Calculated properties

Q: What does r²SCAN0 give for ZrGeO<sub>4</sub> (zirconium germanate) [Cmmm, No. 65] (external pressure of 4 GPa)?
A: The calculated smallest direct gap is 4.351 eV.

Q: What does r2SCAN meta-GGA give for PbO<sub>2</sub> (lead dioxide) [Pnnm, No. 58] (external pressure of 1.5 GPa) (remark: doubtful: the gap is so narrow that the bands may be crossed or inverted)?
A: The calculated smallest direct gap is 0.211 eV.

Q: What does HSE06 hybrid DFT give for ordered Cs<sub>1.5</sub>Rb<sub>0.5</sub>Te [P-4m2, No. 115]?
A: The calculated smallest direct gap is 2.567 eV.

Q: What does HSE12 give for Ag<sub>2</sub>CdSiTe<sub>4</sub> [I-42m, No. 121] (same cell size and shape as Ag<sub>2</sub>CdGeTe<sub>4</sub>)?
A: The calculated smallest direct gap is 1.343 eV.